an O DB (two Hf backbonds) + H near the a-HfO2/ML-WSe2 interface (1.4 Å into the amorphous HfO2 from interface 2) was studied in HSE06+D3(BJ) (remark: one site in one model; shallow levels aren't counted; a lower structure may be missing), where its lowest-energy charge state throughout the monolayer WSe2 gap equals 0.00 e.

Within TASK, an O dangling bond (backed by one Al) near the interface of amorphous Al2O3 on monolayer WSe2 (1.0 Å into the amorphous Al2O3 from interface 2) (remark: one site in one model; shallow levels aren't counted; a nearby site is lower; a lower state of another sort isn't counted; the defect moves or rebonds away from this site) is found to have a lowest-energy charge state throughout the monolayer WSe2 gap of -1 e.